Computed values

At the r²SCAN+rVV10 level, R-3m CuAlO2(01-12)/F-43m AlAs(110) shows a work of separation of 0.683 J/m², a shortest distance across of 1.80 Å and an interface dipole of -0.724 eV. At the r²SCAN+rVV10 level, Cmcm ScGe(001)/F-43m AlSb(110), coincidence cell 2 shows a shortest distance across of 2.47 Å and an interface dipole of -0.786 eV.